Compound	System	Theory	Remark	Result
the reaction Si2H6* → SiH3SiH2* + H* on Ir(211) precovered with 1.6 hfac per nm²	1.82 nm² cell, hfac: hexafluoroacetylacetonate	optB88-vdW//rev-vdW-DF2	the same calculation in rev-vdW-DF2 missed its lab check on clean surfaces' barriers; a bond is so stretched that an adsorbate may be little more than its pieces	reverse activation energy relative to the separately adsorbed products 2.59 eV
splitting of surface-bound Si2H6 into 2 surface-bound SiH3 fragments on the (110) face of molybdenum already carrying 1.7 (CH3)3CN per square nanometer	1.75 nm² cell	r2SCAN+rVV10//rev-vdW-DF2	the same calculation in rev-vdW-DF2 missed its lab check on clean surfaces' barriers; an adsorbed state may be short-lived; the path may rise further; only an estimate, as no saddle converged; further bonds break past the saddle	reverse activation energy relative to the separately adsorbed products 5.05 eV
the reaction SiH2I2* → SiH2I* + I* on Si-terminated IrSi(011) (axes b < a < c) precovered with 19.1 Ir per nm²	1.57 nm² cell	r2SCAN+rVV10//rev-vdW-DF2	the same calculation in rev-vdW-DF2 missed its lab check on clean surfaces' barriers; the surface itself rearranges; an adsorbed state may be short-lived; the saddle is mainly another motion than the bond's breaking	reverse activation energy relative to the separately adsorbed products 2.46 eV
HCOOH* → CHOH* + O* step on the (0001) facet of Ru precovered with 1.3 hfac per nm²	1.59 nm² cell, hfac: hexafluoroacetylacetonate	rev-vdW-DF2	this method missed its lab check on clean surfaces' barriers	reverse activation energy relative to the separately adsorbed products 1.49 eV
dissociation of adsorbed Si3H8 into adsorbed SiH3SiH2 and SiH3 on Si-terminated TaSi2(10-12) with 7.9 preadsorbed Br atoms per nm²	1.53 nm² cell	RPBE//rev-vdW-DF2	the surface itself rearranges; an adsorbed state may be short-lived; the layer has a lower arrangement that the search missed; the layer rearranges into a higher form than its reference, and a lower one may exist; may include a further rebuilding of the surface; only an estimate, as no saddle converged	reverse activation energy relative to the separately adsorbed products 1.12 eV
SiH4* → SiH3* + H* on Si-terminated tetragonal WSi2(112) with 7.2 preadsorbed Si atoms/nm²	1.24 nm² cell	optB88-vdW//rev-vdW-DF2	the same calculation in rev-vdW-DF2 missed its lab check on clean surfaces' barriers; the surface itself rearranges; an adsorbed state may be short-lived	reverse activation energy relative to the separately adsorbed products 1.51 eV
reaction Al(CH3)3* → Al(CH3)2* + CH3* on Al/Sc-terminated Al3Sc(111) precovered with 2.5 Me-amd per nm²	2.03 nm² cell, Me-amd: N,N'-dimethylacetamidinate	rev-vdW-DF2	this method missed its lab check on clean surfaces' barriers; the barrier may be too high, as the path starts above the reactants' lowest state; the surface itself rearranges; the layer rearranges into a higher form than its reference, and a lower one may exist	reverse activation energy relative to the separately adsorbed products 0.95 eV; Ea,app (from the gas-phase reactant) -0.32 eV
the reaction CH3CHCH2* → CH2CHCH2* + H* on Si-terminated PtSi(011) (axes b < a < c) precovered with 15.8 Si per nm²	1.58 nm² cell	optB88-vdW//rev-vdW-DF2	the same calculation in rev-vdW-DF2 missed its lab check on clean surfaces' barriers; the surface itself rearranges; the layer rearranges into a lower form than its reference; an adsorbed state may be short-lived; the barrier may be too high, as the path starts above the reactants' lowest state; the search may have missed a lower arrangement of the layer	reverse activation energy relative to the separately adsorbed products 1.85 eV
hydrogen transfer to the surface (CH2N* → HCN* + H*) on Si-terminated Mo3Si(110) with an initial Si adatom density of 17.7 nm⁻²	1.35 nm² cell	RPBE//rev-vdW-DF2	the surface itself rearranges; the layer rearranges into a lower form than its reference; the search may have missed a lower arrangement of the layer	reverse activation energy relative to the separately adsorbed products 0.83 eV
SiH2I2* dissociating to SiHI2* and H* on δ-Ni2Si(100) (b < a < c), Ni-terminated and precovered with 22.9 Ni/nm²	1.05 nm² cell	RPBE//rev-vdW-DF2	an adsorbed state may be short-lived; the saddle is mainly another motion than the bond's breaking; further bonds break past the saddle	reverse activation energy relative to the separately adsorbed products 1.94 eV
the reaction Co(CO)(NO)* → Co(NO)* + CO* on Al/Co-terminated CoAl(110) precovered with 11.0 O per nm²	0.91 nm² cell	r2SCAN+rVV10//rev-vdW-DF2	the same calculation in rev-vdW-DF2 missed its lab check on clean surfaces' barriers; the energy of spin polarization is rev-vdW-DF2's; the surface itself rearranges; the layer rearranges into a higher form than its reference, and a lower one may exist; the program warned about an electronic state; the slab's lower magnetic state isn't used	reverse activation energy relative to the separately adsorbed products 1.16 eV
the reaction H2O* + O* → 2 OH* on Al/Rh-terminated RhAl(110) precovered with 6.9 Al(CH3) per nm²	1.01 nm² cell	RPBE//rev-vdW-DF2	the surface itself rearranges; the layer rearranges into a higher form than its reference, and a lower one may exist; an adsorbed state may be short-lived	reverse activation energy relative to the separately adsorbed products 1.45 eV